Computed values

r2SCAN predicts that ZnGaAlGeN4 (I-4) has an enthalpy of formation of -0.7 eV atom⁻¹.
r2SCANh gives NaTiOF3 (Cmc21, no. 36) a computed Eg of 3.8 eV.
PBEsol gives ZnZr4N6 (C2/m, no. 12) a D_calc of 6.05 g cm⁻³ and an energy above the lowest-energy combination of other phases of 7 meV atom⁻¹.
HSE06 predicts that TbB3O6 (Pca21, no. 29) (remark: 4f levels left out) has a computed smallest direct band-gap energy Eg,dir of 7.45 eV.